First-principles data

With HSE06 + SOC, we obtain for the AlAs–Zn0.25Mg0.75S0.6875Se0.3125 heterointerface, (110) orientation, at the in-plane lattice constant of GaAs (remark: this method failed a lab check: barrier for electrons) an electron barrier from the first layer into the second of 0.078 eV.

With r2SCAN+rVV10, we obtain for P-3m1 La2O2Se(01-11) on Pmn21 Cu2MgSiS4(110) a work of separation of 0.68 J/m², a shortest distance across of 1.93 Å and an interface dipole of -0.92 eV.